Relaxed structures from a DFT study of the reaction Ni(iPr-amd)2* → Ni(CH3CH(CH3)NC(CH2)NCH(CH3)CH3)(iPr-amd)* + H* on Ni/Si-terminated NiSi(111) precovered with 3.9 CH3 per nm²

They can include metastable forms and reference structures, such as a clean host or a free molecule. Learned potentials proposed many of the starting structures, and made any amorphous part.

A slab (C6H18Ni56Si64), relaxed in rev-vdW-DF2 with the first 68 atoms held:
144
Lattice="12.7812 0 0 -2.3901 12.0786 0 0 0 27.5" pbc="T T F"
Si 12.391 1.375 6
Si 5.402 4.395 6
Si 11.195 7.415 6
Si 4.207 10.434 6
Ni 7.761 0.351 6.214
Ni 0.773 3.371 6.214
Ni 6.566 6.391 6.214
Ni -0.422 9.41 6.214
Si 2.795 2.331 6.349
Si 8.588 5.351 6.349
Si 1.6 8.37 6.349
Si 7.393 11.39 6.349
Si 8.068 2.721 6.425
Si 1.08 5.741 6.425
Si 6.873 8.76 6.425
Si -0.115 11.78 6.425
Ni 10.09 1.681 6.56
Ni 3.102 4.701 6.56
Ni 8.895 7.721 6.56
Ni 1.907 10.74 6.56
Si 5.46 0.657 6.774
Si 11.253 3.677 6.774
Si 4.265 6.697 6.774
Si 10.058 9.716 6.774
Ni 4.741 2.824 7.511
Ni 10.534 5.844 7.511
Ni 3.546 8.863 7.511
Ni 9.339 11.883 7.511
Ni 1.213 1.257 7.78
Ni 7.007 4.277 7.78
Ni 0.018 7.296 7.78
Ni 5.811 10.316 7.78
Si 7.483 0.404 8.517
Si 0.494 3.424 8.517
Si 6.288 6.443 8.517
Si -0.701 9.463 8.517
Ni 8.646 2.4 8.731
Ni 1.658 5.42 8.731
Ni 7.451 8.439 8.731
Ni 0.463 11.459 8.731
Si 10.668 1.36 8.866
Si 3.16 1.75 8.942
Si 3.68 4.379 8.866
Si 8.953 4.77 8.942
Si 9.473 7.399 8.866
Si 1.965 7.789 8.942
Si 2.485 10.419 8.866
Si 7.758 10.809 8.942
Ni 5.182 0.71 9.077
Ni 10.975 3.73 9.077
Ni 3.987 6.749 9.077
Ni 9.78 9.769 9.077
Si 6.345 2.706 9.291
Si -0.643 5.725 9.291
Si 5.15 8.745 9.291
Si -1.838 11.765 9.291
Ni -0.167 1.853 10.028
Ni 5.627 4.873 10.028
Ni -1.362 7.892 10.028
Ni 4.432 10.912 10.028
Ni 9.087 0.286 10.296
Ni 2.099 3.305 10.296
Ni 7.892 6.325 10.296
Ni 0.903 9.345 10.296
Si 8.368 2.453 11.033
Si 1.38 5.472 11.033
Si 7.173 8.492 11.033
Si 0.185 11.512 11.033
Ni 3.727 1.421 11.218
Ni 8.35 10.498 11.194
Ni 9.511 4.466 11.261
Ni 2.554 7.501 11.269
Si 5.756 0.38 11.442
Si 11.534 3.391 11.411
Si 4.579 6.42 11.429
Si 9.818 6.846 11.442
Si 2.853 9.862 11.396
Si 11.029 0.783 11.472
Ni 6.049 2.735 11.543
Si 4.029 3.792 11.491
Si 10.351 9.431 11.456
Ni -2.128 11.792 11.537
Ni -0.935 5.765 11.564
Ni 4.909 8.802 11.626
Si 0.252 7.758 11.747
Si 1.435 1.728 11.801
Si 7.206 4.753 11.765
Si 6.07 10.786 11.754
Ni 0.703 3.917 12.539
Ni 7.638 0.886 12.728
Ni 6.495 6.969 12.655
Ni -0.55 9.948 12.722
Ni 9.931 2.341 12.837
Ni 2.94 5.358 12.836
Ni 1.764 11.391 12.832
Ni 8.748 8.399 12.867
Si 8.084 10.509 13.543
Si 3.437 1.382 13.605
Si 9.141 4.396 13.631
Ni 10.305 6.457 13.616
Si 2.161 7.399 13.638
Ni 3.276 9.456 13.559
Ni 11.579 0.494 13.68
Ni 4.554 3.484 13.722
Si 6.588 2.519 13.845
Si -1.521 11.656 13.817
Ni 6.828 4.724 13.933
Si -0.571 5.343 13.935
Ni -0.164 7.589 13.896
Ni 5.666 10.62 13.894
Ni 1.088 1.771 14.014
Si 11.871 2.864 13.997
Si 4.861 5.866 14.006
Si 5.123 8.305 14.09
Si 3.641 11.752 14.147
Si 10.634 8.752 14.169
Si 9.33 0.577 14.3
Si 2.349 3.614 14.252
Si 8.144 6.65 14.318
Si 1.117 9.618 14.3
C 5.749 9.156 15.724
H 5.794 10.289 15.734
C 5.808 0.085 16.012
C 10.353 9.289 15.998
H 6.732 8.816 16.063
H 4.807 0.488 16.221
C 9.273 0.962 16.165
C 7.974 6.677 16.219
H 9.31 9.595 16.16
C 0.951 9.841 16.181
H 8.626 1.836 16.342
H -1.785 10.126 16.295
H 6.551 0.817 16.355
H 0.57 10.843 16.433
H 10.289 1.211 16.504
H 6.928 6.54 16.53
H 4.978 8.934 16.481
H 8.561 5.833 16.612
H 10.581 8.429 16.648
H 0.273 9.088 16.606
H 1.937 9.711 16.649
H 3.552 11.241 16.599
H 8.367 7.598 16.671
H 8.901 0.121 16.77
